Relaxed structures from a DFT study of Zn on Ag's site at the 1/2⟨110⟩ edge dislocation in Ag (Fm-3m)

They can include metastable forms and reference structures, such as a clean host or a free molecule. Learned potentials proposed many of the starting structures, and made any amorphous part.

The defect in the dipole's cell (Ag743Zn), relaxed in PBEsol with the first 502 atoms held:
744
Lattice="44.7243 0 0 0.0742 28.0606 2.4825 0 0 9.93" pbc="T T T"
Ag 2.851 1.278 0.74
Ag 17.828 1.309 0.727
Ag 5.831 1.37 0.713
Ag 8.823 1.406 0.7
Ag 11.834 1.407 0.698
Ag 14.84 1.382 0.706
Ag 21.371 8.113 0.733
Ag 35.686 0.871 0.828
Ag 38.652 0.923 0.821
Ag 41.619 1.02 0.801
Ag 44.594 1.149 0.772
Ag 20.813 1.187 0.76
Ag 2.205 8.219 0.763
Ag 18.615 8.267 0.823
Ag 4.942 8.344 0.886
Ag 15.89 8.344 0.969
Ag 7.666 8.354 1.034
Ag 10.408 8.318 1.119
Ag 13.159 8.323 1.093
Ag 7.291 3.689 1.427
Ag 10.323 3.689 1.405
Ag 13.361 3.683 1.412
Ag 16.388 3.652 1.448
Ag 22.384 3.413 1.539
Ag 1.283 3.509 1.516
Ag 19.396 3.549 1.497
Ag 4.277 3.631 1.471
Ag 36.99 10.206 1.524
Ag 39.812 10.262 1.542
Ag 28.304 3.215 1.581
Ag 31.247 3.175 1.585
Ag 34.188 3.17 1.587
Ag 37.128 3.201 1.586
Ag 25.353 3.294 1.567
Ag 40.073 3.27 1.574
Ag 43.03 3.377 1.551
Ag 42.62 10.367 1.566
Ag 0.684 10.513 1.605
Ag 20.121 10.562 1.635
Ag 3.462 10.659 1.667
Ag 6.243 10.733 1.748
Ag 17.342 10.686 1.708
Ag 42.49 17.479 1.653
Ag 0.55 17.631 1.697
Ag 3.353 17.748 1.724
Ag 6.171 17.817 1.743
Ag 14.646 17.824 1.748
Ag 9.02 10.729 1.817
Ag 11.79 10.718 1.832
Ag 14.562 10.723 1.789
Ag 8.997 17.844 1.758
Ag 11.822 17.844 1.761
Ag 8.808 5.973 2.09
Ag 11.844 5.965 2.076
Ag 14.892 5.957 2.115
Ag 17.975 5.896 2.209
Ag 5.738 5.956 2.161
Ag 41.464 5.625 2.344
Ag 23.972 5.651 2.331
Ag 44.409 5.737 2.311
Ag 21.005 5.773 2.288
Ag 2.676 5.865 2.253
Ag 29.819 5.511 2.363
Ag 32.726 5.492 2.366
Ag 35.631 5.503 2.367
Ag 38.542 5.545 2.361
Ag 26.904 5.562 2.354
Ag 38.371 12.588 2.378
Ag 41.173 12.672 2.41
Ag 43.964 12.809 2.443
Ag 7.437 27.154 2.445
Ag 10.408 27.176 2.444
Ag 13.383 27.163 2.445
Ag 2.026 12.96 2.481
Ag 18.78 12.996 2.5
Ag 4.818 13.067 2.527
Ag 40.976 19.775 2.482
Ag 40.269 26.726 2.541
Ag 43.249 26.849 2.509
Ag 1.503 26.981 2.479
Ag 19.326 27.015 2.471
Ag 4.472 27.089 2.455
Ag 16.354 27.112 2.452
Ag 7.614 13.105 2.576
Ag 10.404 13.104 2.605
Ag 13.193 13.098 2.594
Ag 15.985 13.076 2.55
Ag 43.745 19.926 2.555
Ag 1.839 20.052 2.575
Ag 4.688 20.14 2.578
Ag 7.549 20.188 2.581
Ag 10.413 20.203 2.584
Ag 13.275 20.193 2.583
Ag 16.134 20.155 2.579
Ag 1.36 1.215 3.238
Ag 4.34 1.331 3.207
Ag 19.32 1.252 3.226
Ag 7.325 1.394 3.187
Ag 10.328 1.41 3.181
Ag 13.339 1.399 3.183
Ag 16.335 1.353 3.197
Ag 31.307 7.837 3.17
Ag 34.17 7.833 3.171
Ag 25.595 7.933 3.179
Ag 28.447 7.867 3.174
Ag 37.033 7.854 3.174
Ag 39.893 7.911 3.177
Ag 22.768 8.042 3.195
Ag 42.737 8.008 3.181
Ag 0.821 8.142 3.21
Ag 39.749 14.986 3.238
Ag 37.169 0.891 3.308
Ag 40.134 0.966 3.295
Ag 43.105 1.082 3.269
Ag 19.987 8.192 3.252
Ag 3.578 8.291 3.299
Ag 42.539 15.107 3.282
Ag 0.601 15.26 3.319
Ag 17.251 8.322 3.375
Ag 6.304 8.363 3.445
Ag 3.395 15.386 3.351
Ag 17.415 15.407 3.36
Ag 6.198 15.457 3.383
Ag 9.004 15.478 3.409
Ag 11.808 15.476 3.415
Ag 14.612 15.46 3.395
Ag 0.195 22.325 3.434
Ag 3.134 22.431 3.405
Ag 6.052 22.502 3.391
Ag 8.961 22.537 3.387
Ag 11.866 22.54 3.388
Ag 14.774 22.515 3.392
Ag 14.527 8.338 3.522
Ag 41.941 22.197 3.485
Ag 9.034 8.334 3.572
Ag 11.785 8.315 3.603
Ag 5.781 3.67 3.93
Ag 8.806 3.692 3.894
Ag 11.843 3.686 3.887
Ag 14.876 3.675 3.91
Ag 23.871 3.349 4.037
Ag 41.549 3.32 4.047
Ag 44.516 3.442 4.017
Ag 20.892 3.481 4.002
Ag 2.778 3.575 3.977
Ag 17.894 3.609 3.955
Ag 35.578 10.193 3.999
Ag 38.402 10.228 4.015
Ag 41.218 10.309 4.035
Ag 26.83 3.249 4.058
Ag 29.776 3.19 4.066
Ag 32.718 3.168 4.068
Ag 35.658 3.181 4.069
Ag 38.599 3.23 4.064
Ag 44.016 10.436 4.065
Ag 21.511 10.482 4.09
Ag 2.073 10.59 4.115
Ag 41.101 17.405 4.104
Ag 18.733 10.634 4.151
Ag 4.852 10.708 4.189
Ag 15.952 10.715 4.233
Ag 43.88 17.557 4.16
Ag 1.949 17.695 4.195
Ag 4.76 17.789 4.216
Ag 7.584 17.835 4.234
Ag 10.41 17.846 4.244
Ag 13.234 17.837 4.239
Ag 16.056 17.802 4.22
Ag 43.327 24.556 4.23
Ag 1.575 24.684 4.197
Ag 4.529 24.784 4.176
Ag 7.472 24.844 4.168
Ag 16.298 24.805 4.175
Ag 10.412 24.866 4.168
Ag 13.353 24.854 4.169
Ag 7.633 10.738 4.27
Ag 10.406 10.721 4.314
Ag 13.175 10.72 4.3
Ag 40.337 24.427 4.273
Ag 16.433 5.937 4.64
Ag 7.278 5.972 4.6
Ag 10.327 5.968 4.559
Ag 13.363 5.963 4.571
Ag 19.499 5.839 4.736
Ag 4.199 5.92 4.693
Ag 28.363 5.532 4.842
Ag 31.273 5.498 4.847
Ag 34.178 5.494 4.849
Ag 37.086 5.52 4.848
Ag 25.441 5.602 4.827
Ag 40.001 5.581 4.837
Ag 22.495 5.708 4.795
Ag 42.932 5.678 4.812
Ag 1.173 5.801 4.769
Ag 39.773 12.623 4.877
Ag 42.57 12.736 4.909
Ag 0.633 12.886 4.944
Ag 2.988 27.04 4.948
Ag 5.954 27.127 4.931
Ag 14.869 27.143 4.93
Ag 17.839 27.069 4.942
Ag 8.922 27.17 4.926
Ag 11.896 27.174 4.927
Ag 3.421 13.022 4.986
Ag 17.383 13.045 5.007
Ag 6.216 13.094 5.035
Ag 42.354 19.851 5.01
Ag 38.779 26.68 5.037
Ag 41.759 26.784 5.008
Ag 44.739 26.916 4.976
Ag 9.01 13.107 5.078
Ag 11.798 13.101 5.087
Ag 14.588 13.092 5.058
Ag 0.425 19.994 5.052
Ag 3.261 20.101 5.06
Ag 6.118 20.168 5.062
Ag 8.981 20.199 5.065
Ag 11.844 20.201 5.067
Ag 14.705 20.178 5.064
Ag 44.594 1.149 5.736
Ag 20.813 1.187 5.725
Ag 2.851 1.278 5.705
Ag 17.828 1.309 5.692
Ag 5.831 1.37 5.678
Ag 8.823 1.406 5.665
Ag 11.834 1.407 5.663
Ag 14.84 1.382 5.671
Ag 29.877 7.848 5.654
Ag 32.739 7.832 5.652
Ag 35.602 7.84 5.655
Ag 27.019 7.895 5.659
Ag 38.464 7.878 5.658
Ag 24.177 7.982 5.667
Ag 41.318 7.954 5.66
Ag 21.371 8.113 5.698
Ag 44.147 8.07 5.673
Ag 2.206 8.219 5.728
Ag 41.145 15.039 5.744
Ag 35.686 0.87 5.793
Ag 38.651 0.923 5.786
Ag 41.619 1.02 5.766
Ag 18.615 8.267 5.788
Ag 43.932 15.184 5.784
Ag 1.997 15.329 5.818
Ag 4.796 15.429 5.849
Ag 4.942 8.344 5.851
Ag 15.89 8.344 5.934
Ag 16.013 15.44 5.86
Ag 7.601 15.472 5.88
Ag 10.407 15.479 5.898
Ag 13.21 15.471 5.89
Ag 43.437 22.262 5.939
Ag 1.668 22.382 5.9
Ag 4.594 22.471 5.879
Ag 7.507 22.523 5.871
Ag 10.414 22.542 5.87
Ag 13.32 22.531 5.872
Ag 16.231 22.489 5.879
Ag 7.666 8.354 5.999
Ag 40.428 22.137 6.005
Ag 10.408 8.318 6.084
Ag 13.159 8.323 6.058
Ag 4.277 3.631 6.436
Ag 7.291 3.689 6.392
Ag 10.324 3.689 6.37
Ag 13.361 3.683 6.378
Ag 16.388 3.652 6.413
Ag 28.304 3.215 6.546
Ag 25.353 3.294 6.532
Ag 40.073 3.27 6.54
Ag 22.384 3.413 6.504
Ag 43.03 3.377 6.516
Ag 1.283 3.509 6.481
Ag 19.396 3.549 6.462
Ag 36.99 10.206 6.489
Ag 39.812 10.262 6.507
Ag 42.62 10.367 6.531
Ag 31.247 3.175 6.55
Ag 34.188 3.17 6.552
Ag 37.128 3.201 6.55
Ag 0.684 10.512 6.57
Ag 20.121 10.562 6.6
Ag 3.462 10.659 6.632
Ag 42.49 17.479 6.618
Ag 8.942 24.859 6.65
Ag 6.243 10.733 6.713
Ag 17.343 10.687 6.673
Ag 0.55 17.631 6.662
Ag 3.353 17.748 6.689
Ag 6.171 17.817 6.708
Ag 8.997 17.844 6.723
Ag 11.822 17.844 6.725
Ag 14.646 17.824 6.713
Ag 41.834 24.489 6.733
Ag 0.092 24.622 6.695
Ag 3.054 24.738 6.667
Ag 6.001 24.819 6.653
Ag 14.825 24.834 6.654
Ag 17.773 24.765 6.664
Ag 11.883 24.864 6.651
Ag 9.02 10.73 6.781
Ag 11.79 10.718 6.797
Ag 14.563 10.723 6.754
Ag 11.843 5.965 7.041
Ag 5.738 5.956 7.126
Ag 8.807 5.973 7.055
Ag 14.893 5.957 7.08
Ag 2.676 5.865 7.218
Ag 17.974 5.896 7.174
Ag 29.819 5.511 7.328
Ag 32.726 5.492 7.331
Ag 35.631 5.503 7.332
Ag 38.542 5.546 7.326
Ag 26.904 5.562 7.319
Ag 41.464 5.625 7.309
Ag 23.972 5.651 7.296
Ag 44.409 5.737 7.276
Ag 21.005 5.773 7.252
Ag 38.371 12.589 7.343
Ag 41.173 12.673 7.375
Ag 43.964 12.809 7.408
Ag 2.026 12.96 7.446
Ag 40.976 19.775 7.447
Ag 1.503 26.981 7.444
Ag 19.326 27.015 7.436
Ag 4.472 27.089 7.42
Ag 16.354 27.112 7.416
Ag 7.437 27.154 7.41
Ag 10.408 27.176 7.409
Ag 13.383 27.163 7.411
Ag 18.78 12.996 7.465
Ag 4.818 13.067 7.492
Ag 7.614 13.105 7.541
Ag 15.985 13.076 7.515
Ag 43.745 19.926 7.52
Ag 1.839 20.052 7.54
Ag 4.688 20.14 7.543
Ag 7.549 20.188 7.546
Ag 10.413 20.203 7.549
Ag 13.275 20.193 7.548
Ag 16.134 20.155 7.544
Ag 40.269 26.726 7.506
Ag 43.249 26.849 7.474
Ag 10.404 13.104 7.57
Ag 13.192 13.098 7.559
Ag 10.327 1.41 8.146
Ag 13.339 1.398 8.148
Ag 31.307 7.837 8.135
Ag 34.17 7.833 8.136
Ag 25.595 7.933 8.144
Ag 28.447 7.867 8.139
Ag 37.033 7.854 8.139
Ag 39.893 7.911 8.141
Ag 42.737 8.008 8.146
Ag 43.105 1.082 8.234
Ag 1.36 1.215 8.203
Ag 4.34 1.331 8.172
Ag 19.32 1.252 8.191
Ag 7.325 1.394 8.152
Ag 16.335 1.353 8.162
Ag 22.768 8.043 8.16
Ag 0.821 8.142 8.175
Ag 19.987 8.192 8.217
Ag 39.749 14.986 8.203
Ag 42.539 15.107 8.247
Ag 37.169 0.891 8.273
Ag 40.134 0.966 8.26
Ag 3.578 8.291 8.264
Ag 17.251 8.322 8.34
Ag 0.601 15.26 8.284
Ag 3.395 15.386 8.316
Ag 17.414 15.407 8.325
Ag 6.198 15.457 8.348
Ag 6.304 8.363 8.41
Ag 9.004 15.478 8.374
Ag 11.808 15.476 8.38
Ag 14.612 15.46 8.36
Ag 41.941 22.198 8.45
Ag 0.196 22.325 8.399
Ag 3.134 22.43 8.37
Ag 6.052 22.502 8.356
Ag 8.961 22.537 8.352
Ag 11.866 22.54 8.353
Ag 14.774 22.515 8.357
Ag 9.034 8.333 8.537
Ag 14.527 8.338 8.487
Ag 11.785 8.315 8.568
Ag 2.778 3.575 8.942
Ag 17.894 3.609 8.92
Ag 5.782 3.67 8.895
Ag 8.805 3.692 8.86
Ag 11.843 3.686 8.852
Ag 14.877 3.675 8.874
Ag 26.83 3.249 9.023
Ag 29.776 3.19 9.031
Ag 32.718 3.168 9.033
Ag 35.658 3.181 9.034
Ag 38.599 3.23 9.029
Ag 23.871 3.349 9.002
Ag 41.55 3.319 9.012
Ag 44.516 3.442 8.982
Ag 20.893 3.481 8.967
Ag 35.578 10.193 8.964
Ag 38.402 10.228 8.98
Ag 41.218 10.309 9
Ag 44.016 10.436 9.03
Ag 21.51 10.483 9.055
Ag 2.073 10.59 9.08
Ag 18.732 10.634 9.116
Ag 41.101 17.405 9.068
Ag 43.88 17.557 9.124
Ag 4.529 24.783 9.141
Ag 7.472 24.844 9.133
Ag 16.298 24.805 9.14
Ag 10.413 24.866 9.133
Ag 13.353 24.854 9.134
Ag 4.852 10.708 9.154
Ag 7.633 10.737 9.235
Ag 15.952 10.715 9.198
Ag 1.949 17.695 9.159
Ag 4.761 17.789 9.18
Ag 7.584 17.835 9.198
Ag 10.41 17.847 9.208
Ag 13.234 17.837 9.203
Ag 16.056 17.802 9.184
Ag 40.337 24.427 9.238
Ag 43.327 24.556 9.195
Ag 1.575 24.684 9.162
Ag 10.405 10.721 9.279
Ag 13.175 10.721 9.265
Ag 10.328 5.968 9.524
Ag 13.363 5.963 9.535
Ag 16.434 5.937 9.606
Ag 7.278 5.973 9.566
Ag 1.173 5.801 9.734
Ag 19.5 5.839 9.701
Ag 4.199 5.92 9.658
Ag 28.363 5.532 9.807
Ag 31.273 5.498 9.812
Ag 34.178 5.494 9.814
Ag 37.086 5.52 9.813
Ag 25.441 5.602 9.792
Ag 40.001 5.581 9.802
Ag 22.495 5.708 9.76
Ag 42.932 5.678 9.777
Ag 39.773 12.623 9.842
Ag 42.57 12.736 9.874
Ag 0.633 12.886 9.909
Ag 44.739 26.916 9.94
Ag 2.988 27.04 9.912
Ag 5.954 27.127 9.895
Ag 14.869 27.143 9.894
Ag 17.839 27.069 9.906
Ag 8.921 27.17 9.89
Ag 11.896 27.174 9.892
Ag 3.421 13.022 9.951
Ag 17.383 13.045 9.972
Ag 6.216 13.094 10
Ag 9.01 13.106 10.043
Ag 14.588 13.092 10.023
Ag 42.354 19.851 9.974
Ag 0.425 19.994 10.016
Ag 3.261 20.101 10.024
Ag 6.118 20.168 10.026
Ag 8.981 20.199 10.029
Ag 11.844 20.201 10.031
Ag 14.705 20.178 10.028
Ag 38.779 26.68 10.001
Ag 41.759 26.784 9.972
Ag 11.798 13.101 10.052
Ag 29.877 7.848 10.619
Ag 32.739 7.832 10.617
Ag 35.602 7.84 10.62
Ag 27.019 7.895 10.624
Ag 38.464 7.878 10.623
Ag 24.177 7.982 10.632
Ag 41.318 7.954 10.625
Ag 44.147 8.07 10.638
Ag 41.145 15.039 10.708
Ag 43.932 15.184 10.748
Ag 1.997 15.329 10.782
Ag 4.796 15.429 10.813
Ag 16.014 15.439 10.824
Ag 7.601 15.472 10.844
Ag 4.595 22.471 10.843
Ag 7.507 22.523 10.835
Ag 10.414 22.542 10.834
Ag 13.32 22.531 10.836
Ag 16.231 22.489 10.843
Ag 10.406 15.479 10.862
Ag 13.21 15.471 10.854
Ag 43.437 22.262 10.903
Ag 1.668 22.382 10.864
Ag 40.428 22.137 10.969
Ag 3.054 24.739 11.631
Ag 6.002 24.819 11.617
Ag 14.825 24.834 11.618
Ag 17.773 24.765 11.628
Ag 8.943 24.859 11.614
Ag 11.883 24.864 11.615
Ag 41.834 24.489 11.697
Ag 0.092 24.622 11.659
Ag 26.769 0.942 0.814
Ag 29.735 0.877 0.825
Ag 32.707 0.855 0.825
Ag 23.798 1.051 0.79
Ag 28.517 10.221 1.53
Ag 31.339 10.193 1.513
Ag 34.165 10.188 1.512
Ag 25.702 10.289 1.554
Ag 22.903 10.408 1.585
Ag 39.712 17.346 1.583
Ag 25.832 17.37 1.599
Ag 23.061 17.523 1.662
Ag 20.273 17.667 1.702
Ag 17.466 17.769 1.727
Ag 32.766 19.722 2.137
Ag 30.01 19.708 2.16
Ag 35.516 19.693 2.201
Ag 32.761 12.556 2.338
Ag 35.566 12.558 2.349
Ag 38.245 19.676 2.343
Ag 27.154 12.611 2.387
Ag 29.958 12.569 2.353
Ag 24.356 12.708 2.423
Ag 27.313 19.672 2.372
Ag 21.568 12.856 2.459
Ag 24.593 19.812 2.503
Ag 25.295 26.747 2.526
Ag 22.305 26.886 2.499
Ag 21.816 19.963 2.559
Ag 18.989 20.079 2.574
Ag 31.262 26.619 2.566
Ag 34.283 26.625 2.569
Ag 37.285 26.649 2.562
Ag 28.271 26.656 2.555
Ag 28.583 14.947 3.195
Ag 31.375 14.932 3.155
Ag 34.162 14.929 3.151
Ag 36.954 14.933 3.187
Ag 25.788 15.011 3.249
Ag 28.253 0.905 3.304
Ag 31.222 0.862 3.308
Ag 34.196 0.858 3.308
Ag 25.283 0.994 3.287
Ag 22.306 1.118 3.257
Ag 23.001 15.151 3.292
Ag 20.213 15.3 3.328
Ag 20.625 22.357 3.426
Ag 17.69 22.453 3.402
Ag 26.64 22.105 3.543
Ag 23.594 22.233 3.471
Ag 29.721 22.062 3.64
Ag 38.894 22.092 3.57
Ag 32.773 22.068 3.677
Ag 35.816 22.061 3.65
Ag 30.004 17.311 3.948
Ag 32.775 17.314 3.92
Ag 35.544 17.301 3.947
Ag 27.108 10.249 4.023
Ag 29.927 10.203 4.002
Ag 32.752 10.188 3.993
Ag 27.226 17.324 4.038
Ag 38.322 17.31 4.024
Ag 24.3 10.342 4.051
Ag 24.451 17.445 4.119
Ag 21.671 17.599 4.168
Ag 18.872 17.724 4.199
Ag 22.221 24.593 4.219
Ag 19.25 24.715 4.191
Ag 31.246 24.34 4.337
Ag 34.294 24.343 4.342
Ag 28.219 24.36 4.306
Ag 37.326 24.352 4.317
Ag 25.217 24.454 4.252
Ag 31.398 19.715 4.623
Ag 34.148 19.711 4.64
Ag 31.359 12.558 4.825
Ag 34.163 12.554 4.823
Ag 36.969 12.568 4.845
Ag 28.677 19.68 4.762
Ag 36.884 19.675 4.75
Ag 25.754 12.65 4.889
Ag 28.555 12.582 4.853
Ag 22.962 12.78 4.924
Ag 25.965 19.741 4.941
Ag 39.608 19.711 4.901
Ag 20.175 12.932 4.962
Ag 23.212 19.892 5.024
Ag 29.767 26.635 5.048
Ag 32.774 26.62 5.049
Ag 35.787 26.631 5.05
Ag 26.781 26.703 5.027
Ag 23.8 26.817 4.994
Ag 20.814 26.953 4.966
Ag 20.408 20.026 5.054
Ag 17.565 20.122 5.06
Ag 32.769 14.929 5.63
Ag 35.557 14.927 5.648
Ag 29.98 14.934 5.653
Ag 27.185 14.969 5.706
Ag 38.352 14.951 5.695
Ag 26.77 0.943 5.78
Ag 29.737 0.878 5.79
Ag 32.708 0.855 5.79
Ag 23.795 1.054 5.757
Ag 24.395 15.079 5.755
Ag 21.609 15.229 5.793
Ag 18.816 15.361 5.827
Ag 22.102 22.299 5.928
Ag 19.154 22.409 5.894
Ag 25.1 22.172 5.98
Ag 28.17 22.078 6.081
Ag 37.35 22.068 6.1
Ag 31.243 22.06 6.152
Ag 34.291 22.063 6.151
Ag 31.391 17.307 6.408
Ag 34.158 17.309 6.409
Ag 28.517 10.221 6.495
Ag 31.339 10.194 6.479
Ag 34.164 10.189 6.477
Ag 25.702 10.29 6.52
Ag 28.618 17.303 6.47
Ag 36.931 17.298 6.465
Ag 39.712 17.346 6.549
Ag 22.903 10.409 6.551
Ag 25.843 17.381 6.567
Ag 23.065 17.525 6.629
Ag 20.276 17.668 6.668
Ag 17.467 17.769 6.693
Ag 23.714 24.527 6.717
Ag 20.732 24.658 6.686
Ag 29.728 24.337 6.811
Ag 32.768 24.34 6.824
Ag 35.811 24.342 6.816
Ag 26.71 24.407 6.762
Ag 38.834 24.379 6.778
Ag 32.773 19.717 7.106
Ag 30.04 19.681 7.168
Ag 35.518 19.693 7.168
Ag 29.957 12.571 7.321
Ag 32.76 12.557 7.304
Ag 35.565 12.559 7.314
Ag 38.245 19.677 7.31
Ag 27.155 12.613 7.355
Ag 24.357 12.712 7.389
Ag 21.569 12.858 7.425
Ag 27.349 19.7 7.373
Ag 24.606 19.819 7.473
Ag 21.822 19.965 7.528
Ag 18.991 20.079 7.541
Ag 31.268 26.622 7.532
Ag 34.281 26.622 7.533
Ag 37.285 26.648 7.527
Ag 28.274 26.66 7.523
Ag 25.288 26.758 7.496
Ag 22.305 26.887 7.463
Ag 31.372 14.94 8.121
Ag 34.16 14.931 8.117
Ag 22.304 1.12 8.224
Ag 36.953 14.934 8.152
Ag 25.791 15.022 8.216
Ag 28.583 14.955 8.164
Ag 28.253 0.903 8.269
Ag 31.221 0.861 8.273
Ag 34.196 0.857 8.273
Ag 25.285 0.991 8.251
Ag 23.003 15.155 8.258
Ag 20.214 15.301 8.293
Ag 23.591 22.237 8.432
Ag 20.623 22.358 8.391
Ag 17.69 22.453 8.367
Ag 26.608 22.133 8.501
Ag 38.893 22.093 8.534
Ag 29.696 22.019 8.618
Ag 32.768 22.064 8.635
Ag 35.813 22.062 8.617
Ag 29.995 17.332 8.925
Ag 32.766 17.323 8.884
Ag 35.539 17.303 8.913
Ag 27.108 10.249 8.989
Ag 29.928 10.204 8.967
Ag 32.752 10.189 8.958
Ag 24.3 10.343 9.016
Ag 27.237 17.35 9.008
Ag 38.32 17.31 8.988
Ag 24.458 17.454 9.083
Ag 21.676 17.601 9.133
Ag 18.874 17.724 9.163
Ag 25.205 24.464 9.226
Ag 22.218 24.594 9.184
Ag 19.25 24.715 9.156
Ag 28.222 24.348 9.269
Ag 31.238 24.33 9.297
Ag 34.289 24.341 9.306
Ag 37.325 24.352 9.281
Ag 31.35 19.726 9.604
Ag 34.131 19.713 9.605
Zn 28.683 19.649 9.725
Ag 36.877 19.675 9.715
Ag 28.556 12.584 9.818
Ag 31.359 12.562 9.791
Ag 34.163 12.555 9.788
Ag 36.969 12.568 9.81
Ag 25.755 12.654 9.854
Ag 22.961 12.779 9.888
Ag 20.175 12.932 9.926
Ag 39.606 19.711 9.866
Ag 26.027 19.756 9.89
Ag 20.813 26.954 9.931
Ag 23.237 19.894 9.987
Ag 20.416 20.026 10.018
Ag 17.567 20.121 10.024
Ag 29.767 26.632 10.01
Ag 32.77 26.617 10.014
Ag 35.786 26.63 10.014
Ag 26.784 26.696 9.991
Ag 23.795 26.82 9.963
Ag 29.979 14.941 10.618
Ag 32.768 14.932 10.595
Ag 35.557 14.928 10.613
Ag 27.186 14.976 10.669
Ag 38.352 14.951 10.659
Ag 24.393 15.076 10.718
Ag 21.607 15.228 10.758
Ag 18.816 15.361 10.791
Ag 22.104 22.296 10.891
Ag 19.155 22.408 10.859
Ag 28.18 22.005 11.017
Ag 25.097 22.164 10.951
Ag 31.265 22.077 11.116
Ag 34.291 22.065 11.116
Ag 37.351 22.067 11.063
Ag 28.617 17.315 11.434
Ag 31.392 17.313 11.379
Ag 34.158 17.311 11.373
Ag 36.931 17.298 11.429
Ag 26.726 24.378 11.72
Ag 38.834 24.379 11.743
Ag 23.713 24.523 11.685
Ag 20.733 24.657 11.651
Ag 29.716 24.328 11.766
Ag 32.773 24.348 11.792
Ag 35.812 24.343 11.779
